Crystal; Case; Theory; Remark; Thermodynamic charge transition level ε(+2/+1) referenced to the SnO valence band maximum [eV]; Thermodynamic charge transition level ε(+1/0) referenced to the SnO valence band maximum [eV]
near-interface V_O–H complex for a-Al2O3 on SnO(001); distance from interface 1 into the SnO: 2.7 Å; r2SCAN+rVV10; "one site in one model; one charge is only metastable; the passivant doesn't stay bonded at the defect; includes a wider rearrangement of the stack; an unsure charge correction; the same calculation in HSE06 missed its lab check"; 0.57; 1.90